Calculated properties

At the r2SCAN on r2SCAN+rVV10 geometries level, a freestanding (100)-oriented film of GeO2 in the α-PbO2 structure (Pbcn, 4 cation layers thick) (indexed with a = 4.3 Å, b = 5.3 Å, c = 4.8 Å, no adsorbates) (remark: not checked against measurements) shows a surface energy (mean of both faces) of 1.81 J/m², an energy relative to the bulk rutile (P42/mnm) phase of 827.5 meV per cation, an energy of the crystal that it was cut from relative to the bulk rutile (P42/mnm) phase of 108.8 meV per cation and a magnitude of the difference between its faces' vacuum levels of 0.00 eV.
At the r2SCAN+rVV10 with HSE06 band edges + a polaron self-interaction correction level, an Al-for-Ge substitution in cristobalite-like GeSe2 in I-42d, #122 (remark: may be too deep; this method missed its lab check) shows a transition level above valence band (0/-1) of 0.39 eV and a transition level below conduction band (0/-1) of 1.99 eV.